Simulation summary

We ran r2SCAN on Ga4GeSr2Zn3 in P-4m2 and found that its distance between the nearest zinc and gallium atoms is 2.52 Å, its distance between the nearest gallium and germanium atoms is 2.62 Å and its distance between the nearest strontium and gallium atoms is 3.30 Å.

When GePdSn2Sr in I4mm is calculated with r2SCAN, the distance between the nearest palladium and germanium atoms is 2.45 Å, the distance between the nearest palladium and tin atoms is 2.69 Å and the distance between the nearest strontium and germanium atoms is 3.45 Å.

We ran r2SCAN on Ba3BiO9Rh2 in P-3m1 and found that its distance between the nearest rhodium and oxygen atoms is 1.97 Å, its distance between the nearest bismuth and oxygen atoms is 2.24 Å and its distance between the nearest barium and oxygen atoms is 2.89 Å.

We ran r²SCAN+rVV10 on C10H12AgF4N2NbO3 in Cmme and found that its distance between the nearest oxygen and hydrogen atoms is 0.96 Å, its distance between the nearest carbon and hydrogen atoms is 1.08 Å, its distance between the nearest carbon and nitrogen atoms is 1.34 Å, its distance between nearest carbon atoms is 1.38 Å, its distance between the nearest niobium and oxygen atoms is 1.79 Å and its distance between the nearest hydrogen and fluorine atoms is 1.81 Å.